First-principles data

Ba4PtP [C2/c], (001) surface, 12.7 Å film by GGA-PBEsol -> vacuum work function 2.37 eV